Computed values

| formula | case | theory | remark | reaction barrier referenced to the separately adsorbed reactants [eV] |
|---|---|---|---|---|
| reaction Mo(PhEt)2* + O* → Mo(cyclo[C(CHCH3)CHCHCHCHCH])(PhEt)* + OH* on Mo(111) | PhEt: ethylbenzene | optB88-vdW//rev-vdW-DF2 | the same calculation in rev-vdW-DF2 missed its lab check; a lower minimum lies just before the saddle | 0.30 |
| reaction Rh(acac)(CO)2* + O* → Rh(acac)(CO)* + CO2* on Rh(111) precovered with 5.1 O per nm² | 1.57 nm² cell, acac: acetylacetonate | r²SCAN+rVV10//rev-vdW-DF2 | the same calculation in rev-vdW-DF2 missed its lab check on clean surfaces' barriers; the barrier may be too low, as DFT didn't follow the whole path; DFT didn't follow the whole path; the slab's lower magnetic state isn't used | 1.39 |
| the reaction Ir(Cp)* + H* → Ir* + CpH* on Al/Ir-terminated IrAl(110) | - | optB88-vdW//rev-vdW-DF2 | the same calculation in rev-vdW-DF2 missed its lab check; only an estimate, as no saddle converged | 2.69 |
| the reaction CH3CH(C)NCHCNC(CH2)CH2* + O* → CH3CH(C)NCHCNC(CH)CH2* + OH* on Ni(111) | - | RPBE//rev-vdW-DF2 | - | 1.82 |